| compound | theory | d_TS(ad–Nb), shortest, lowest-barrier hop [Å] | saddle-point height over the outermost atom of the clean surface, lowest-energy hopping path [Å] | Bader charge at the saddle point for the most favorable hop [e] | absolute Hirshfeld spin moment of the adatom at the saddle point of the easiest hop [μ_B] |
|---|---|---|---|---|---|
| single F adatom on the Nb(110) surface | r²SCAN+rVV10 | 2.12 | 1.52 | -0.78 | 0.00 |